* ordered Mg0.5Zn0.5MoO4 [No. 3], +2.25% [010]/[001] shear strain: AM05 (remark: doubtful: the differences between the cells may be largely numerical noise or rounding) CBM effective mass 1.30 m0
* ordered Mg0.2Zn0.8Se0.4Te0.6 [No. 160]: rMS-RPBEl CBM effective mass 0.13 m0
* Cd3Zn3S2Te4 [No. 156]: SCAN+rVV10 CBM effective mass 0.10 m0
* RbCuF6 [R-3m], on the lattice of RbAgF6: HSE06 hybrid DFT CBM effective mass 3.86 m0